PBEsol on HSE06 geometries predicts that La on Hf's site next to a vacancy of O in HfZrO4 (space group Pc) (polar orthorhombic phase, Hf and Zr in alternate (001) planes, charge +2, spin 1/2, on the O site with 2 Hf and 1 Zr at a mean 2.11 Å, about C1 symmetry, nucleus: O with 1 Hf at 2.01 Å, 1 Zr at 2.15 Å and 1 La at 2.46 Å, 2.33 Å from the atom with the most spin) (remark: the defect's images may have set the spin's place) has an isotropic hyperfine interaction with the oxygen-17 nucleus of -24.9 MHz, an anisotropic ¹⁷O hyperfine coupling constant b (A∥ = a + 2b) of -46.6 MHz, an electric quadrupole interaction constant eQV_zz/h of O-17 of -4.53 MHz and a N↑ − N↓ in the atom's Voronoi cell of 0.302 electrons.

transition-state theory with Eckart tunneling on PBE0-D3(BJ)//ωB97X-D3(BJ) predicts that the gas-phase reaction BCl3 + CH3SH → BCl2SCH3 + HCl (remark: the same calculation in ωB97M-V missed its lab check on rates) has a common logarithm of the high-pressure limiting rate coefficient in cm³ molecule⁻¹ s⁻¹ at 100 °C of -20.6, a common logarithm of the high-pressure limiting rate coefficient in cm³ molecule⁻¹ s⁻¹ at 200 °C of -19.2, a common logarithm of the high-pressure limiting rate coefficient in cm³ molecule⁻¹ s⁻¹ at 300 °C of -18.2 and a common logarithm of the high-pressure limiting rate coefficient in cm³ molecule⁻¹ s⁻¹ at 400 °C of -17.5.

PBEsol predicts that Sc- and Mo-codoped o-ZrO2 (Pca2₁), Sc at 6.25% and Mo at 3.12% of the cation sublattice (unstressed, one Zr29Sc2MoO64 SQS, uniform polarization inversion, SA-type oxygen displacement across the cation planes, Pbcm structure on the path) (remark: the same calculation in r2SCAN+rVV10 missed its lab check; real films switch at far lower fields) has an Ec,int from the path's maximum slope, forward direction of 14.4 MV/cm and an intrinsic coercive field for backward switching, from the steepest slope of the energy path of 14.5 MV/cm.

transition-state theory on HSE06-D3(BJ)//r2SCAN+rVV10 with a CCSD(T) cluster correction gives the etch step (*O)2Si(OH)2 + H2O(g) + H2O(g) → (*O)Si(OH)3 + *OH + H2O(g) (H2O breaking the Si-O back bond, with a second H2O as the proton's relay; once the site has reacted with 1 H2O) on α-cristobalite SiO2 (101) slab, NH2 coverage 4.9 nm⁻² (supercell cross-section 1.63 nm²) (remark: r2SCAN+rVV10 missed its lab check on barriers; a higher saddle may lie on the way; a lower path may exist; the surface is metastable, as it has a lower form) a log base 10 of the per-second reaction rate constant of the adsorbed species at 25 °C of -8.8, a log base 10 of the per-second reaction rate constant of the adsorbed species at 250 °C of -0.6 and a log base 10 of the per-second reaction rate constant of the adsorbed species at 600 °C of 3.7.

r2SCAN+rVV10 gives a complex of two neighboring O_Se defects, one in each Se plane, in free-standing single-layer 2H-MoSe2 (remark: a lower bound, as the guest's own compounds aren't counted; not checked against measurements) an E_f (q = 0, Mo-rich, μ_O from O2 gas) of -5.34 eV and an E_f (q = 0, Se-rich, μ_O from O2 gas) of -3.30 eV.

HSE06 gives an O vacancy near the interface of HfO2 on Si(001) (1.1 Å into the amorphous HfO2 from interface 1, the upper (001) face of Si against HfO2, total charge 0, reaction: the O vacancy + H2 → 2 H on its cations) (remark: one path at one site in one model; the bonds that change differ from those named; an end point may not be fully relaxed; more than one step, with one saddle converged; not checked against measurements) an ETS relative to neutral site + H2(g) of 1.06 eV.

r2SCAN predicts that Zn on Ti's site in anatase TiO2 (space group I41/amd) (net spin 2 μB at charge +2 and 1 μB at charge +1) (remark: the same atoms are lower as another defect; one charge would lose its carrier to a band; the host itself traps this carrier about as well; this method missed its lab check) has a charge-state transition level (+/2+) referenced to the VBM of -0.03 eV and a charge-state transition level (+/2+) under the CBM of 2.56 eV.

r2SCAN+rVV10//rev-vdW-DF2 gives *CH3CH2OH → *CH3CH2O + *H on CH2CHCHCH2*-precovered Mo(110), 1.8 CH2CHCHCH2* nm⁻² (cell cross-section 1.12 nm^2) (remark: the same calculation in rev-vdW-DF2 missed its lab check on clean surfaces' barriers; the layer has a lower arrangement that the search missed) a reaction barrier measured from the adsorbed reactant of 0.25 eV, an activation energy of the reverse reaction from the separately adsorbed products of 2.15 eV and a ΔΔE_TS (covered − clean, each vs. gas phase) of 0.12 eV.

transition-state theory on HSE06-D3(BJ)//r2SCAN+rVV10 predicts that the reaction O-GaCl2* + H2O → O-GaCl(OH)* + HCl (co-reactant's ligand exchange; following O-H* + GaCl3 → O-GaCl2* + HCl; the grafted Ga is bonded to one O and one OH of the surface) on hydroxylated rutile SnO2(110) with 4.7 on-top OH and 4.7 bridging OH per square nanometre (periodic surface cell, 1.29 nm²) (remark: r2SCAN+rVV10 missed its lab check on barriers; sensitive to the slab's thickness; the products lie above the transition state) has a base-10 logarithm of the per-site rate (s⁻¹, per free site) of barrier crossing from the gas at 1 Torr and 100 °C of -0.6, a base-10 logarithm of the per-site rate (s⁻¹, per free site) of barrier crossing from the gas at 1 Torr and 200 °C of 0.0, a base-10 logarithm of the per-site rate (s⁻¹, per free site) of barrier crossing from the gas at 1 Torr and 300 °C of 0.4, a base-10 logarithm of the per-site rate (s⁻¹, per free site) of barrier crossing from the gas at 1 Torr and 400 °C of 0.7, a log10[k(100 °C)/s⁻¹], starting from the adsorbed state of 0.3 and a log10[k(200 °C)/s⁻¹], starting from the adsorbed state of 3.0.

TASK gives the C_Si defect near the SiO2/4H-SiC(11-20) interface after nitridation of the SiO2 (depth 2.3 Å in 4H-SiC, interface 1) (remark: one site in one model; one charge is only metastable; the same calculation in HSE06 missed its lab check) a thermodynamic charge-state transition energy (+1/0) measured from the valence band top of 4H-SiC of -0.50 eV and a thermodynamic charge-state transition energy (-1/-2) measured from the valence band top of 4H-SiC of 3.07 eV.

r2SCAN gives Al-for-Si substitution at the coherent TiSi2(C54)(001)/O-terminated SiO2(α-quartz)(0001) interface (most stable site, solute coverage 1 atom/0.59 nm², coincidence of 1:1 surface cells, twist angle 0.1°, in-plane strain in SiO2 of -2.9% and -3.4%, axes ordered a < b < c) (remark: an idealized interface, with no sites tried inside the SiO2) a shortest Al-O distance from the solute of 1.77 angstrom, an atoms-in-molecules (AIM) charge of the Al solute atom of 2.44 e, a Hirshfeld magnetic moment of the Al solute of 0.00 μ_B and an aluminum solute atomic volume from Voronoi analysis of 11.2 Å³.

HSE06 on r2SCAN geometries predicts that indium interstitial in amorphous Zr2Al2O7 (net charge +2, Fermi energy at midgap, cell average over ground-state sites) (remark: not checked against measurements; a learned potential made the glass) has an insertion energy relative to an isolated In atom of -1.11 eV.

B3LYP-D4/C-PCM gives the fourth transition state in the aqueous cleavage of the Si-Ge bond of SiF3-Ge(GeH3)3 (a cluster model of SiGe) by F⁻ (3 further explicit waters, etchant at 1 mol/L, associative path; at this point: H transfer) a Si-Ge bond distance (bond to the leaving group) of 5.087 angstrom and a magnitude of the imaginary wavenumber of 393 cm⁻¹.

r2SCAN+rVV10 predicts that the reaction Ti-O + H2 → Ti-H + H-O of one molecule with one Ti-O bond in amorphous-phase SrTiO3 (one typical site, d(Ti–O) = 1.99 Å, ∠Ti–O–X = 86°, 97° and 101° to this bond, attacked Ti coordination 5 O, leaving O coordination 2 Ti + 2 Sr) (remark: this method missed its lab check on reaction energies; a learned potential made the glass; other bonds change too; the search is unsure in glasses with a metal; reducing the cations instead may be far more favourable) has a reaction Gibbs energy at 25 °C and 1 bar partial pressure of each gas of 1.73 eV, a reaction Gibbs energy at 400 °C and 1 bar partial pressure of each gas of 2.22 eV and a reaction Gibbs energy at 900 °C and 1 bar partial pressure of each gas of 2.88 eV.

transition-state theory on r2SCAN+rVV10 predicts that the reaction Si-O + HCl → Si-Cl + H-O of one molecule with one Si-O bond in amorphous-phase Si4O5N2 (one typical bond, r = 1.61 Å, θ(Si–O–Si) = 167°, nearest neighbors of attacked Si: 2 O and 2 N, of leaving O: 2 Si) (remark: not checked against measurements; a learned potential made the glass; may be several orders of magnitude too high; the highest of 2 saddles; a higher saddle may lie on the way; no tunnelling or back reaction) has a log₁₀ of the elementary-step rate constant in s⁻¹ once the molecule has reached the bond, at 25 °C of -4.3 and a reaction rate per bond at 25 °C in equilibrium with a gas reservoir at 1 bar (log10 of the value in s⁻¹) of -20.8.

harmonic transition-state theory on optB88-vdW//rev-vdW-DF2 gives the reaction Rh(EtCp)(cod)* → Rh(cyclo[C(CHCH3)CHCHCHCH])(cod)* + H* on Rh(100) (cod: 1,5-cyclooctadiene) (remark: the same calculation in rev-vdW-DF2 missed its lab check on barriers) a log10 of the reaction probability per gas-surface collision at 300 °C of 0.0.

r2SCAN predicts that WC (space group P-6m2) (WC-type structure, in biaxial tension in (0001), equal strains in the plane, free along its normal) (remark: past the first instability in r2SCAN) has a ΔV/V0 at 16% biaxial strain of 29.0 %, a ΔV/V0 at 18% biaxial strain of 32.6 %, a ΔV/V0 at 20% biaxial strain of 36.1 % and a ΔV/V0 at 22% biaxial strain of 38.5 %.

HSE06 predicts that aluminum substituting for a threefold-coordinated silicon atom bonded to three nitrogen atoms close to the interface of SiO2 on Si3N4 (2.0 Å into the a-Si3N4 from interface 1) (remark: one site in one model; a metastable level; the glass itself may hold the carrier; includes a wider rearrangement of the stack; involves a charge at which the stack's own anions bond to each other; this method missed its lab check) has a (+2/+1) charge transition level above the a-Si3N4 VBM of 0.99 eV.

r2SCAN molecular dynamics gives one impact of a neutral 25 eV Ar atom on hydroxylated monoclinic HfO2(001) with 7.6 bridging OH per nm² (incident along the normal, aimed at a point 0.1 Å from the highest Hf atom, on a line that passes 1.83 Å from O at the top and 1.78 Å from O 0.3 Å below the top, slab at 0 K, depths below the host's highest atom, negative above it) (remark: one trajectory, not a mean) a substrate kinetic energy Ek at 38.9 fs of 9.69 eV, a substrate kinetic energy Ek at 47.9 fs of 8.98 eV, a substrate kinetic energy Ek at 56.9 fs of 7.18 eV, a substrate kinetic energy Ek at 65.9 fs of 5.83 eV, a substrate kinetic energy Ek at 74.9 fs of 5.06 eV and a substrate kinetic energy Ek at 115 fs of 4.77 eV.

PBEsol gives lanthanum-doped HfO2, antipolar orthorhombic phase (Pbca), 12.5% of cation sites doped, 3.12% of oxygen sites vacant as compensation (film constrained in plane to the (001) net of the polar phase, biaxially strained by +2%, own lowest-energy orientation, alloy modeled by one Hf28La4O62 SQS) (remark: not checked against measurements; the polar phase is strongly distorted) an energy difference from the polar Pca2_1 film, E − E_film(Pca2_1) of -10.6 meV per formula unit.

HSE06-D3(BJ)//r2SCAN+rVV10 predicts that the reaction N-H* + ZrCp(NMe2)3 → N-Zr(NMe2)3* + CpH (first ligand exchange) on β-Si3N4(0001) with NH2 at 6.0 × 10¹⁴ cm⁻² and NH at 6.0 × 10¹⁴ cm⁻² (slab area 1.50 nm² per cell) has a calculated gap between the highest occupied and lowest unoccupied levels of the unreacted thin slab (surface states included) of 4.14 eV, a top of the slab's occupied states referenced to vacuum before the step of -4.86 eV, a slab LUMO energy relative to vacuum before the reaction step of -0.73 eV, a calculated E_LUMO − E_HOMO of the thin slab after the step (surface states counted, any volatile product removed) of 4.12 eV, an E_HOMO − E_vac of the slab after the reaction step with any gaseous product removed of -4.96 eV and an E_LUMO of the reacted slab vs. vacuum (any gas-phase product removed) of -0.84 eV.

ωB97M-V//r2SCAN+rVV10 gives the reaction Sb2(g) → Sb2* (adsorption of a growth species) on bare InP(110) (periodic surface cell, 1.47 nm²) (remark: not checked against measurements; its electronic state is in doubt) an energy change on adsorption ΔE of -1.71 eV.

LDA on r2SCAN+rVV10 geometries gives a wurtzite Al0.67Sc0.33N(0001) thin-film capacitor with its top and bottom Pt(111) electrodes shorted together (8 cation planes, zigzag-chain alloy, strained fcc platinum electrodes, atomically sharp interfaces, single domain, Ru interlayer substituting the first metal plane of the top electrode, polarization pointing toward the top electrode) (remark: the same calculation in HSE06 missed its lab check) an electron barrier Φe at the interface with negative bound polarization charge of 1.48 eV, an n-type Schottky barrier with polarisation pointing towards the interface of 1.47 eV, a hole SBH at the interface on the tail side of the polarization vector of 1.27 eV and a Φp (P pointing toward the interface) of 1.28 eV.

r2SCAN+rVV10 predicts that Pbca-type antipolar HfO2 with a cation-site La fraction of 6.25% and a compensating O-site vacancy fraction of 1.56%, dopants filled successively into adjacent cation planes normal to the polar-phase b axis (fully relaxed Hf30La2O63 supercell) has an effective coordination number around La of 6.8, a mean bond length around La of 2.407 angstrom, an effective coordination number around Hf of 6.7, a mean bond length around Hf of 2.131 angstrom, an effective coordination number around O of 3.3 and a mean bond length around O of 2.134 angstrom.